First-principles data

Calculations on a La dopant on a Ba site in Ba4 O10 Ti3 [Fmm2] (8c position, (x, y, z) = (0, 0.07, 0)) with r2SCAN with HSE06 band edges (remark: further charges may be stable) yield a unpaired electrons (charge +1) of 0.00 and a unpaired electrons (charge 0) of 1.

With r2SCAN with HSE06 band edges, we obtain for antisite Se on the Zn sublattice in wurtzite zinc selenide [P6_3mc] a unpaired electrons (charge +2) of 0.00, a unpaired electrons (charge +1) of 1, a unpaired electrons (charge 0) of 0.00, a unpaired electrons (charge -1) of 1 and a unpaired electrons (charge -2) of 0.00.